Relaxed structures from a DFT study of these cases:
- Ti on Si's site with added H near the interface of HfO2/SiO2 on Si0.75Ge0.25(001) strained to Si
- Ti on Si's site near the interface of HfO2/SiO2 on Si0.75Ge0.25(001) strained to Si

They can include metastable forms and reference structures, such as a clean host or a free molecule. Learned potentials proposed many of the starting structures, and made any amorphous part.

A periodic cell (Ge22H5Hf33O130Si99Ti, charge +1), relaxed in r2SCAN:
290
Lattice="10.8885 0 0 0 10.8885 0 1.0626 -0.3853 38.1647" pbc="T T T"
O 2.858 2.776 0.093
O 8.329 8.147 0.141
Si 4.065 3.873 0.209
Si 9.494 9.282 0.187
Si 1.608 1.76 0.319
Si 2.02 7.068 0.277
Si 4.092 9.401 0.264
Si 7.223 6.99 0.392
Si 7.524 1.814 0.469
Si 9.166 3.585 0.47
Ge 2.848 0.067 1.531
Si 0.267 8.15 1.485
Si 8.539 0.067 1.623
Si 5.7 2.786 1.593
Si 3.092 5.52 1.626
Ge 5.608 8.195 1.623
Ge 8.323 5.397 1.724
Ge 0.083 2.768 1.76
Si 4.32 1.386 2.919
Si 9.832 6.801 2.941
Ge 1.581 4.224 2.98
Si 1.541 9.531 2.956
Ge 7.043 9.632 2.952
Si 6.937 4.098 3.122
Si 4.356 6.817 3.097
Si 9.786 1.303 3.166
Ge 2.958 2.749 4.339
Ge 8.428 8.175 4.326
Si 5.639 0.057 4.364
Si 8.368 2.725 4.419
Si 0.226 5.52 4.421
Si 2.933 8.209 4.359
Si 0.283 -0.036 4.457
Si 5.671 5.481 4.499
Si 6.999 1.383 5.747
Si 1.587 6.865 5.746
Si 4.307 9.559 5.749
Si 1.619 1.377 5.781
Si 4.277 4.117 5.771
Si 9.765 4.107 5.761
Si 7.067 6.843 5.791
Si 9.765 9.529 5.758
Ge 8.385 0.014 7.126
Si 0.254 2.748 7.138
Ge 5.625 2.73 7.142
Si 8.437 5.491 7.138
Si 5.683 8.2 7.139
Si 2.991 0.05 7.151
Ge 2.928 5.489 7.165
Ge 0.202 8.161 7.168
Si 9.781 1.388 8.494
Ge 7.018 4.156 8.501
Si 4.333 6.844 8.531
Si 7.027 9.541 8.53
Ge 1.596 9.577 8.534
Si 4.31 1.372 8.579
Si 1.572 4.112 8.555
Si 9.745 6.8 8.582
Si 5.711 0.018 9.916
Si 11.086 0.04 9.912
Ge 8.393 2.728 9.891
Si 2.99 2.797 9.929
Si 8.365 8.184 9.913
Si 5.665 5.483 9.951
Si 11.112 5.452 9.952
Ge 2.987 8.191 9.967
Si 1.589 1.413 11.185
Si 6.994 1.426 11.313
Si 4.368 4.127 11.333
Si 9.691 4.137 11.281
Si 1.591 6.802 11.321
Si 6.992 6.867 11.295
Si 9.739 9.525 11.284
Si 4.381 9.593 11.301
Ge 3.015 0.141 12.579
Ge 11.031 2.673 12.553
H 7.387 2.83 12.586
Si 3.008 5.488 12.708
Ge 8.338 5.513 12.71
Si 11.117 8.193 12.7
Si 8.328 -0.109 12.758
Ge 5.652 8.194 12.761
Ti 6.758 1.753 13.746
Ge 1.559 4.064 13.897
Si 1.646 9.624 13.893
Si 9.71 1.288 14.032
Si 6.879 4.157 14.075
Si 9.737 6.885 14.094
Si 4.298 1.331 14.232
Si 4.212 6.891 14.196
Ge 6.977 9.526 14.392
Si 10.917 5.231 15.229
Si 0.501 0.171 15.336
Si 2.595 2.498 15.286
Si 8.673 2.992 15.343
Si 3.189 8.699 15.394
Si 5.827 5.775 15.487
Si 4.941 10.361 15.52
O 9.794 4.104 15.748
Si 8.248 7.855 15.664
O 1.441 1.432 15.764
O 7.038 6.793 15.897
H 0.767 5.806 16.369
O 3.01 3.322 16.613
O 8.14 2.217 16.67
O 11.152 10.218 16.718
O 2.391 8.571 16.846
O 5.097 5.427 16.896
H 5.291 10.662 16.938
O 8.882 8.093 17.152
Si 1.234 9.343 17.717
O 6.434 3.547 18.048
Si 7.822 2.726 18.194
Si 2.556 3.393 18.166
O 10 5.915 18.165
O 1.031 3.985 18.261
Si 5.286 4.662 18.305
Si 9.747 7.498 18.408
O 11.172 8.262 18.443
O 9.196 3.478 18.648
O 2.659 1.911 18.772
O 3.796 4.238 18.815
Si 10.469 4.503 18.841
O 1.963 10.273 18.814
O 7.423 1.493 19.124
O 5.94 5.578 19.463
Si 2.047 0.749 19.701
O 8.948 7.725 19.818
O 11.425 1.246 20.048
O 6.639 10.064 20.143
Si 7.502 0.537 20.422
O 10.69 4.752 20.403
O 9.099 0.25 20.595
O 2.906 0.548 21.043
Si 6.374 5.185 20.982
Si 10.362 1.019 21.223
O 7.814 4.513 21.23
Si 9.166 7.986 21.413
Hf 5.976 8.796 21.488
O 5.265 4.151 21.593
O 6.377 6.658 21.681
O 10.351 8.94 21.738
O 7.046 1.21 21.805
O 3.229 5.743 21.823
Hf 9.686 4.451 22.02
O 4.127 8.214 22.029
O 10.012 2.409 22.054
O 7.835 8.579 22.24
O 2.839 3.123 22.323
O 9.292 6.573 22.256
O 1.53 7.684 22.308
Si 3.869 4.352 22.354
O 11.01 0.265 22.503
Si 2.993 7.172 22.529
O 5.361 10.274 22.741
Hf 3.135 1.018 22.96
O 11.274 4.803 23.31
Hf 0.674 9.218 23.288
Hf 7.56 6.638 23.518
O 2.562 9.939 23.451
Hf 6.56 0.84 23.702
O 4.887 1.95 23.75
O 1.571 1.798 23.89
O 3.82 4.588 24.009
O 6.452 5 23.976
Hf 10.416 1.522 24.129
O 8.842 4.854 24.115
O 8.391 1.972 24.161
O 3.328 7.197 24.204
O 5.856 7.611 24.206
Hf 1.827 3.814 24.336
Hf 4.415 9.186 24.296
O 11.447 7.813 24.821
Hf 10.414 6.02 24.903
O 10.62 10.585 24.898
O 8.721 7.447 24.959
Hf 5.018 5.909 25.144
O 6.202 10.137 25.052
O 3.697 0.323 25.213
Hf 7.481 3.594 25.175
O 10.983 3.06 25.419
O 1.365 5.465 25.63
O 6.566 1.659 25.707
Hf 4.525 2.187 25.886
O 2.699 2.996 26.058
O 5.568 3.999 26.087
Hf 2.139 7.303 26.172
O 3.698 8.759 26.194
O 6.688 6.254 26.477
O 3.743 6.011 26.668
O 8.585 9.757 26.686
O 9.776 5.979 26.775
Hf 6.799 -0.262 26.921
O 1.438 0.761 27.008
Hf 8.282 7.575 26.952
O 1.263 9.104 27.028
Hf 10.503 10.405 26.953
O 7.98 3.742 27.064
Hf 3.001 10.46 27.066
O 9.908 1.438 27.188
Hf 0.923 2.701 27.319
O 4.675 0.871 27.51
O 6.481 8.794 27.714
Hf 6.495 4.901 28.051
O 1.927 6.887 28.231
O 9.957 7.931 28.183
O 7.251 1.116 28.349
O 10.374 3.897 28.362
Hf 8.861 2.479 28.534
O 2.228 3.774 28.478
O 4.891 3.648 28.608
Hf 3.363 5.457 28.651
O 8.007 6.158 28.709
Hf 9.94 5.838 28.912
O 5.21 6.37 29.005
O 2.754 9.704 29.023
O 10.604 10.319 29.035
Hf 0.819 8.497 29.136
Hf 5.585 1.864 29.36
O 0.912 1.851 29.506
Hf 5.755 8.309 29.547
O 7.285 3.455 29.56
O 5.395 10.461 29.811
O 3.718 1.488 30.056
O 11.054 6.922 30.276
O 9.263 1.865 30.431
Hf 2.346 2.951 30.357
O 2.894 5.096 30.539
O 7.374 8.19 30.525
Hf 10.887 0.475 30.742
Hf 3.593 10.343 30.673
O 9.525 4.651 30.894
O 4.389 8.449 31.044
O 0.91 9.347 31.044
O 5.842 2.485 31.393
Hf 7.917 3.227 31.548
O 1.936 0.842 31.761
O 1.044 3.672 31.809
Si 10.566 4.488 32.11
Si 7.7 8.392 32.093
O 3.492 3.364 32.228
O 7.064 4.914 32.228
Hf 11.152 7.851 32.291
O 9.87 0.079 32.435
O 2.381 7.195 32.417
O 9.16 7.832 32.368
O 7.448 9.94 32.465
Hf 2.502 5.168 32.611
Si 4.823 2.584 32.666
O 7.795 1.695 32.794
O 11.222 5.797 32.781
O 6.487 7.577 32.908
O 3.204 9.822 32.856
O 4.253 1.104 33.049
Si 8.396 0.232 33.074
Si 2.741 0.46 33.145
O 4.713 5.927 33.097
Hf 4.045 7.936 33.109
O 9.746 3.57 33.211
Si 6.363 5.924 33.239
O 5.436 3.306 33.997
O 11.2 8.705 34.086
O 1.92 0.767 34.467
O 2.424 5.172 34.578
O 8.254 0.046 34.7
O 7.177 5.828 34.655
Si 9.97 3.421 34.867
O 3.407 7.591 34.973
O 11.498 2.873 35.212
O 8.783 2.493 35.421
O 9.631 4.899 35.417
O 9.257 7.458 35.401
O 3.482 2.535 35.489
Si 5.109 2.787 35.52
Si 10.758 8.123 35.512
Si 1.95 1.955 35.577
Si 8.484 6.048 35.602
Si 2.432 6.428 35.589
Si 7.798 1.224 35.702
O 6.186 1.554 35.672
O 11.816 6.961 35.895
O 5.448 3.787 36.772
O 10.818 9.207 36.76
O 1.857 1.27 37.049
O 2.852 5.856 37.062
O 7.875 5.978 37.112
O 8.124 0.757 37.211
H 5.812 9.591 37.228
H 10.744 3.651 37.331
O 4.042 7.916 37.963

A periodic cell (Ge22H5Hf33O130Si99Ti, charge +1), relaxed in r2SCAN:
290
Lattice="10.8885 0 0 0 10.8885 0 1.0626 -0.3853 38.1647" pbc="T T T"
O 2.815 2.793 0.087
O 8.284 8.165 0.134
Si 4.024 3.887 0.21
Si 9.452 9.297 0.187
Si 1.565 1.776 0.318
Si 1.973 7.084 0.283
Si 4.038 9.423 0.268
Si 7.18 7.007 0.389
Si 7.472 1.836 0.477
Si 9.112 3.606 0.476
Ge 2.796 0.087 1.539
Si 0.216 8.164 1.491
Si 8.486 0.084 1.615
Si 5.645 2.808 1.608
Si 3.05 5.533 1.624
Ge 5.559 8.211 1.614
Ge 8.272 5.419 1.733
Ge 10.923 2.784 1.754
Si 4.256 1.411 2.934
Ge 6.987 9.655 2.945
Ge 1.531 4.244 2.973
Si 9.776 6.823 2.953
Si 1.484 9.552 2.961
Si 6.878 4.13 3.133
Si 4.307 6.836 3.093
Si 9.724 1.324 3.158
Si 2.88 8.222 4.349
Ge 8.368 8.207 4.33
Si 5.581 0.077 4.36
Si 8.306 2.743 4.414
Ge 2.882 2.768 4.356
Si 0.176 5.534 4.415
Si 0.209 -0.017 4.453
Si 5.619 5.521 4.516
Si 6.942 1.396 5.749
Si 9.706 4.122 5.747
Si 1.537 6.879 5.74
Si 4.252 9.573 5.736
Si 1.513 1.399 5.793
Si 4.224 4.137 5.768
Si 7.01 6.902 5.817
Si 9.705 9.549 5.774
Si 2.902 0.048 7.105
Ge 8.32 0.032 7.145
Ge 5.576 2.754 7.135
Ge 2.869 5.506 7.15
Si 8.408 5.532 7.112
Si 11.012 2.751 7.173
Ge 11.04 8.172 7.163
Si 5.628 8.272 7.178
Si 4.206 1.371 8.504
Si 1.481 4.129 8.519
Ge 7.004 4.199 8.459
Si 4.281 6.869 8.51
Ge 1.537 9.591 8.535
Si 9.632 1.407 8.585
Si 9.7 6.823 8.592
Si 6.96 9.632 8.616
Si 2.894 2.794 9.823
Si 11.014 0.038 9.913
Si 5.612 5.502 9.864
Si 8.314 8.193 9.932
Si 5.608 0.177 9.965
Ge 8.178 2.745 9.995
Si 11.068 5.456 9.954
Ge 2.941 8.193 9.954
Si 1.56 1.4 11.143
Si 4.531 3.871 11.148
Si 9.667 4.088 11.265
Si 1.653 6.71 11.326
Si 6.958 6.816 11.286
Si 9.74 9.476 11.308
Si 4.368 9.587 11.272
Si 6.324 1.962 11.42
Ge 2.965 0.096 12.529
Ge 11.044 2.657 12.547
Si 3.171 5.334 12.621
Ge 8.339 5.459 12.685
Si 11.145 8.102 12.694
Ge 5.685 8.21 12.743
Si 8.379 -0.09 12.753
H 6.062 3.195 13.774
Ti 6.853 1.407 13.886
Ge 1.634 4.031 13.857
Si 1.65 9.566 13.881
Si 9.799 1.243 14.071
Si 4.348 1.305 14.081
Si 4.279 6.838 14.149
Si 9.757 6.805 14.106
Si 7.104 4.189 14.336
Ge 7.07 9.493 14.413
Si 11.017 5.193 15.23
Si 0.581 0.128 15.347
Si 2.677 2.463 15.251
Si 3.241 8.672 15.343
Si 8.836 2.921 15.401
Si 5.856 5.803 15.542
Si 5.026 10.353 15.452
Si 8.306 7.818 15.689
O 1.594 1.341 15.75
O 9.967 4.023 15.812
O 7.075 6.794 15.978
H 0.882 5.811 16.339
O 3.083 3.28 16.588
O 8.233 2.13 16.693
O 11.226 10.201 16.744
O 2.492 8.589 16.825
H 5.303 -0.155 16.867
O 5.092 5.442 16.924
O 8.974 8.079 17.153
Si 1.319 9.316 17.72
O 6.499 3.545 17.959
Si 2.612 3.339 18.143
O 10.069 5.879 18.144
Si 7.868 2.703 18.19
O 1.091 3.942 18.247
Si 5.332 4.625 18.299
Si 9.835 7.464 18.402
O 11.274 8.203 18.423
O 9.24 3.455 18.644
O 2.701 1.854 18.738
O 3.855 4.166 18.81
Si 10.528 4.467 18.828
O 2.024 10.223 18.849
O 7.416 1.514 19.151
O 5.992 5.519 19.463
Si 2.098 0.718 19.707
O 9.03 7.697 19.805
O 0.588 1.225 20.048
O 6.673 10.058 20.146
Si 7.534 0.531 20.43
O 10.738 4.723 20.39
O 9.137 0.258 20.568
Si 6.409 5.162 20.994
O 2.958 0.548 21.05
Si 10.401 1.011 21.216
O 7.851 4.497 21.249
Si 9.214 7.972 21.403
Hf 6.007 8.79 21.494
O 5.296 4.135 21.607
O 6.406 6.644 21.669
O 10.388 8.94 21.731
O 7.094 1.19 21.823
O 3.264 5.736 21.823
O 10.048 2.402 22.048
Hf 9.732 4.444 22.015
O 4.154 8.209 22.011
O 7.876 8.559 22.22
O 2.865 3.118 22.33
O 9.337 6.563 22.252
O 1.558 7.676 22.308
Si 3.897 4.346 22.361
O 11.037 0.258 22.502
Si 3.025 7.168 22.524
O 5.395 10.267 22.747
Hf 3.165 1.018 22.971
O 11.306 4.8 23.311
Hf 0.704 9.213 23.287
Hf 7.595 6.631 23.507
O 2.592 9.933 23.45
Hf 6.589 0.834 23.716
O 4.918 1.949 23.754
O 1.595 1.794 23.894
O 3.846 4.586 24.015
O 6.481 5.001 23.976
Hf 10.442 1.518 24.127
O 8.872 4.849 24.112
O 8.418 1.971 24.165
O 3.36 7.198 24.199
O 5.888 7.612 24.188
Hf 1.854 3.81 24.344
Hf 4.442 9.183 24.3
O 11.472 7.809 24.819
Hf 10.439 6.016 24.905
O 10.641 10.581 24.896
O 8.743 7.443 24.954
Hf 5.046 5.914 25.142
O 6.221 10.135 25.063
O 3.718 0.327 25.211
Hf 7.509 3.594 25.174
O 11.005 3.058 25.419
O 1.389 5.464 25.633
O 6.592 1.659 25.715
Hf 4.551 2.19 25.892
O 2.723 2.992 26.063
O 5.594 4.001 26.083
Hf 2.162 7.302 26.175
O 3.72 8.761 26.194
O 6.704 6.261 26.476
O 3.767 6.012 26.666
O 8.601 9.757 26.686
O 9.795 5.98 26.773
Hf 6.818 -0.261 26.932
O 1.453 0.761 27.006
Hf 8.3 7.576 26.95
O 1.282 9.105 27.027
Hf 10.52 10.405 26.954
O 8 3.747 27.065
Hf 3.016 10.462 27.065
O 9.921 1.439 27.19
Hf 0.937 2.7 27.323
O 4.693 0.871 27.511
O 6.496 8.796 27.719
Hf 6.511 4.904 28.049
O 1.948 6.89 28.23
O 9.975 7.933 28.179
O 7.266 1.119 28.358
O 10.389 3.9 28.363
Hf 8.876 2.482 28.538
O 2.241 3.774 28.479
O 4.905 3.65 28.597
Hf 3.379 5.454 28.651
O 8.022 6.163 28.704
Hf 9.954 5.84 28.914
O 5.224 6.37 29.007
O 2.766 9.711 29.023
O 10.617 10.321 29.033
Hf 0.834 8.499 29.137
Hf 5.595 1.869 29.363
O 0.917 1.853 29.501
Hf 5.76 8.311 29.549
O 7.295 3.459 29.559
O 5.405 10.469 29.815
O 3.725 1.496 30.053
O 11.067 6.926 30.274
O 9.273 1.872 30.434
Hf 2.347 2.954 30.36
O 2.901 5.099 30.537
O 7.377 8.193 30.525
Hf 10.892 0.478 30.744
Hf 3.603 10.351 30.675
O 9.527 4.662 30.888
O 4.392 8.457 31.045
O 0.913 9.352 31.045
O 5.841 2.498 31.393
Hf 7.92 3.235 31.55
O 1.939 0.851 31.755
O 1.041 3.681 31.806
Si 10.564 4.498 32.107
Si 7.7 8.394 32.095
O 3.486 3.369 32.228
O 7.059 4.92 32.223
Hf 11.151 7.859 32.294
O 9.87 0.082 32.435
O 2.379 7.204 32.415
O 9.159 7.83 32.365
O 7.45 9.941 32.469
Hf 2.501 5.176 32.611
Si 4.82 2.594 32.666
O 7.793 1.697 32.786
O 11.22 5.805 32.78
O 6.483 7.582 32.907
O 3.203 9.831 32.855
O 4.253 1.111 33.046
Si 8.395 0.237 33.076
Si 2.739 0.469 33.143
O 4.706 5.933 33.091
Hf 4.041 7.943 33.112
O 9.734 3.582 33.203
Si 6.355 5.928 33.235
O 5.423 3.322 33.997
O 11.185 8.719 34.085
O 1.908 0.778 34.458
O 2.417 5.183 34.577
O 8.245 0.059 34.703
O 7.164 5.83 34.652
Si 9.953 3.432 34.863
O 3.398 7.598 34.972
O 11.479 2.883 35.206
O 8.76 2.508 35.41
O 9.618 4.912 35.41
O 9.239 7.468 35.395
O 3.463 2.545 35.481
Si 5.089 2.798 35.518
Si 10.739 8.135 35.51
Si 1.93 1.964 35.571
Si 8.469 6.058 35.601
Si 2.417 6.439 35.589
Si 7.777 1.24 35.698
O 6.164 1.563 35.657
O 11.8 6.974 35.885
O 5.423 3.793 36.774
O 10.791 9.216 36.76
O 1.828 1.279 37.04
O 2.825 5.868 37.065
O 7.854 5.985 37.107
O 8.085 0.786 37.212
H 5.75 9.617 37.229
H 10.678 3.668 37.329
O 3.982 7.943 37.968

A periodic cell (Ge22H5Hf33O130Si99Ti, charge +1), relaxed in r2SCAN:
290
Lattice="10.8885 0 0 0 10.8885 0 1.0626 -0.3853 38.1647" pbc="T T T"
O 2.815 2.747 0.102
Si 4.025 3.841 0.217
O 8.284 8.113 0.151
Si 9.453 9.245 0.195
Si 1.567 1.726 0.315
Si 1.972 7.028 0.278
Si 4.044 9.364 0.266
Si 7.179 6.953 0.392
Si 7.481 1.774 0.47
Si 9.118 3.544 0.475
Ge 2.797 0.029 1.525
Si 0.217 8.105 1.487
Si 8.49 0.025 1.627
Si 5.652 2.743 1.591
Si 3.042 5.482 1.631
Ge 5.557 8.15 1.618
Ge 8.269 5.355 1.724
Ge 10.923 2.72 1.757
Si 4.266 1.347 2.913
Si 9.777 6.756 2.94
Ge 6.989 9.584 2.95
Ge 1.525 4.182 2.977
Si 1.49 9.49 2.952
Si 6.882 4.053 3.122
Si 4.305 6.78 3.102
Si 9.738 1.262 3.17
Si 5.579 0.013 4.348
Ge 2.898 2.702 4.332
Ge 8.367 8.122 4.324
Si 8.309 2.676 4.418
Si 0.163 5.47 4.414
Si 2.877 8.172 4.357
Si 5.613 5.433 4.499
Si 0.231 10.804 4.458
Si 6.94 1.321 5.74
Si 1.521 6.819 5.73
Si 4.255 9.528 5.743
Si 1.563 1.337 5.783
Si 4.215 4.065 5.767
Si 9.693 4.066 5.759
Si 7.012 6.785 5.797
Si 9.708 9.472 5.752
Ge 8.325 -0.048 7.12
Ge 5.587 2.692 7.128
Si 11.04 2.676 7.127
Ge 2.861 5.447 7.139
Si 5.611 8.152 7.118
Si 2.932 0.008 7.159
Si 8.374 5.435 7.161
Ge 11.027 8.1 7.156
Si 9.691 1.322 8.509
Si 1.429 4.106 8.497
Ge 6.979 4.069 8.532
Si 4.266 6.803 8.501
Si 7.009 9.423 8.519
Ge 1.528 9.529 8.509
Si 4.292 1.33 8.569
Si 9.685 6.757 8.593
Si 2.839 2.769 9.831
Si 5.727 -0.068 9.897
Si 10.995 -0.055 9.879
Ge 8.295 2.608 9.948
Si 5.606 5.468 9.874
Ge 2.903 8.14 9.925
Si 11.006 5.392 9.982
Si 8.324 8.103 9.981
Si 1.498 1.335 11.115
Si 4.133 4.259 11.22
Si 9.601 4.031 11.315
Si 6.933 6.731 11.33
Si 1.494 6.783 11.309
Si 4.337 9.505 11.257
Si 9.658 9.513 11.353
Si 6.949 1.305 11.453
Ti 4.428 1.54 11.551
H 4.774 3.243 12.253
Ge 11.054 2.645 12.55
Ge 2.873 0.002 12.604
Si 2.917 5.6 12.742
Si 10.977 8.071 12.672
Ge 5.687 8.187 12.748
Si 8.362 -0.039 12.828
Ge 8.088 5.202 12.78
Ge 1.578 4.039 13.889
Si 1.561 9.463 13.891
Si 9.61 6.683 14.04
Si 9.809 1.327 14.107
Si 4.935 1.9 14.095
Si 4.264 6.947 14.217
Si 6.711 3.78 14.436
Ge 7.053 9.507 14.352
Si 2.9 2.568 15.156
Si 10.889 5.149 15.229
Si 0.684 0.228 15.27
Si 3.332 8.9 15.335
Si 5.154 10.649 15.311
O 1.959 1.246 15.433
Si 8.683 2.901 15.427
Si 5.792 5.701 15.534
Si 8.228 7.766 15.621
O 9.802 4.05 15.831
O 7.038 6.692 15.901
H 0.768 5.829 16.292
O 3.038 3.331 16.578
O 11.345 10.431 16.741
H 5.407 -0.014 16.766
O 8.262 2.089 16.78
O 2.579 8.792 16.814
O 5.028 5.477 16.953
O 8.917 8.052 17.081
Si 1.35 9.437 17.694
O 6.492 3.586 17.93
Si 2.588 3.355 18.132
Si 7.856 2.739 18.214
O 1.068 3.961 18.248
O 10.091 5.927 18.15
Si 5.306 4.636 18.303
Si 9.83 7.515 18.331
O 11.252 8.287 18.257
O 2.666 1.852 18.691
O 9.211 3.52 18.689
O 3.839 4.148 18.827
Si 10.517 4.508 18.836
O 1.991 10.233 18.938
O 7.365 1.611 19.233
O 5.968 5.524 19.474
Si 2.091 0.762 19.727
O 9.062 7.772 19.759
O 0.593 1.294 20.08
O 6.662 10.107 20.157
O 10.75 4.763 20.398
Si 7.529 0.576 20.453
O 9.136 0.303 20.55
Si 6.395 5.185 21.001
O 2.973 0.618 21.06
Si 10.39 1.052 21.223
O 7.84 4.534 21.272
Si 9.22 8.008 21.367
Hf 6.001 8.828 21.492
O 5.291 4.154 21.627
O 6.387 6.675 21.664
O 10.391 8.97 21.723
O 3.267 5.768 21.827
O 7.12 1.198 21.872
Hf 9.732 4.479 22.009
O 4.149 8.246 22.034
O 10.032 2.434 22.067
O 9.332 6.597 22.219
O 7.876 8.586 22.189
O 1.554 7.702 22.315
O 2.855 3.155 22.355
Si 3.893 4.377 22.374
O 11.016 0.286 22.508
Si 3.021 7.197 22.531
O 5.389 10.298 22.76
Hf 3.166 1.049 22.986
O 11.305 4.83 23.317
Hf 0.695 9.241 23.287
Hf 7.596 6.656 23.485
O 2.582 9.966 23.454
Hf 6.583 0.853 23.746
O 4.916 1.98 23.777
O 1.586 1.816 23.902
O 3.841 4.622 24.027
O 6.481 5.033 23.979
Hf 10.433 1.543 24.131
O 8.87 4.879 24.106
O 8.412 1.998 24.192
O 3.355 7.224 24.207
O 5.89 7.637 24.187
Hf 1.851 3.833 24.347
Hf 4.436 9.204 24.297
O 11.468 7.832 24.822
Hf 10.437 6.039 24.906
O 8.736 7.46 24.949
O 10.633 10.602 24.899
Hf 5.051 5.943 25.144
O 6.218 10.146 25.077
O 3.718 0.348 25.223
Hf 7.51 3.623 25.175
O 10.999 3.085 25.425
O 1.385 5.486 25.641
O 6.588 1.675 25.741
Hf 4.551 2.213 25.914
O 2.719 3.011 26.067
O 5.596 4.025 26.083
Hf 2.16 7.322 26.174
O 3.719 8.779 26.198
O 6.702 6.276 26.485
O 3.767 6.031 26.67
O 8.6 9.767 26.694
O 9.785 5.991 26.774
Hf 6.813 -0.255 26.944
Hf 8.297 7.586 26.948
O 1.451 0.775 27.009
O 1.277 9.117 27.033
Hf 10.519 10.419 26.951
O 7.999 3.758 27.071
Hf 3.016 10.476 27.07
O 9.921 1.452 27.193
Hf 0.931 2.713 27.318
O 4.693 0.874 27.525
O 6.498 8.798 27.727
Hf 6.505 4.91 28.047
O 1.943 6.899 28.235
O 9.97 7.937 28.188
O 7.269 1.12 28.372
O 10.387 3.909 28.369
Hf 8.872 2.491 28.539
O 2.236 3.781 28.481
O 4.902 3.639 28.583
Hf 3.368 5.463 28.645
O 8.015 6.165 28.71
Hf 9.946 5.848 28.913
O 5.217 6.366 29.012
O 2.761 9.715 29.029
O 10.613 10.327 29.035
Hf 0.827 8.505 29.139
Hf 5.594 1.87 29.364
O 0.915 1.857 29.508
O 7.287 3.46 29.564
Hf 5.759 8.304 29.55
O 5.405 10.461 29.818
O 3.726 1.494 30.061
O 11.061 6.927 30.28
O 9.27 1.876 30.438
Hf 2.349 2.953 30.357
O 2.907 5.097 30.538
O 7.373 8.175 30.532
Hf 10.889 0.48 30.743
Hf 3.605 10.347 30.677
O 9.519 4.658 30.898
O 0.905 9.35 31.049
O 4.392 8.449 31.051
O 5.839 2.493 31.399
Hf 7.916 3.23 31.55
O 1.937 0.844 31.759
O 1.041 3.68 31.804
Si 10.562 4.491 32.111
Si 7.694 8.388 32.098
O 3.484 3.362 32.234
O 7.058 4.915 32.227
Hf 11.145 7.854 32.292
O 9.866 0.076 32.433
O 2.374 7.199 32.419
O 9.154 7.83 32.377
O 7.441 9.939 32.458
Hf 2.497 5.171 32.602
Si 4.817 2.586 32.669
O 7.791 1.693 32.793
O 11.216 5.799 32.785
O 6.481 7.577 32.918
O 3.203 9.822 32.861
Si 8.39 0.229 33.067
Si 2.737 0.459 33.143
O 4.25 1.104 33.053
O 4.704 5.925 33.093
Hf 4.037 7.935 33.112
O 9.742 3.567 33.21
Si 6.353 5.922 33.237
O 5.422 3.306 34.006
O 11.186 8.698 34.095
O 1.906 0.76 34.461
O 2.415 5.158 34.571
O 8.242 0.035 34.694
O 7.16 5.814 34.655
Si 9.957 3.409 34.865
O 3.398 7.575 34.979
O 11.483 2.864 35.217
O 8.771 2.478 35.421
O 9.615 4.884 35.422
O 9.239 7.441 35.407
O 3.466 2.518 35.496
Si 5.092 2.774 35.522
Si 10.741 8.105 35.514
Si 1.931 1.942 35.574
Si 8.466 6.031 35.602
Si 2.418 6.41 35.585
Si 7.783 1.211 35.695
O 6.171 1.544 35.668
O 11.803 6.946 35.895
O 5.42 3.763 36.787
O 10.788 9.178 36.774
O 1.827 1.247 37.041
O 2.824 5.821 37.059
O 7.846 5.949 37.108
O 8.099 0.731 37.203
H 5.767 9.552 37.23
H 10.695 3.61 37.336
O 3.988 7.884 37.971
